* the gas-phase dissociative electron attachment e⁻ + GaHCl2 → GaHCl⁻ + Cl: r2SCAN-D4//ωB97X-D3(BJ) (remark: not checked against measurements) thermochemical threshold E_th(0 K) 2.45 eV